ZnInGeAs3 [Cm]
functional: r²SCAN
bulk modulus B0: 64 GPa

Li4Ti5V3O16 [P2/m]
functional: r2SCAN+U
bulk modulus B0: 130 GPa

HfCoSn [P-62m]
functional: r²SCAN
bulk modulus B0: 149 GPa

Nb4Cr2Si5 [Ibam]
functional: r²SCAN
bulk modulus B0: 174 GPa

Sr2SiO3Cl2 [I4/m]
functional: r²SCAN
bulk modulus B0: 63 GPa

Fe5Ni4 [I4/mmm]
functional: r²SCAN
bulk modulus B0: 192 GPa

HoSnBi [Cmcm]
functional: r2SCAN+rVV10
bulk modulus B0: 65 GPa

apatite-type Ba10(PO4)6S
functional: r²SCAN
bulk modulus B0: 66 GPa